GaAl3P2As2 in No. 6, +0.8% axial strain in the [001] direction by PBEsol -> lowest zone-center optical phonon frequency (negative if imaginary) 71.69 cm^-1
WVC2 in No. 25 by revPBE -> DOS near EF (about ±0.2 eV) 0.766 states/eV per atom, average band velocity magnitude at EF 2.848 10⁵ m/s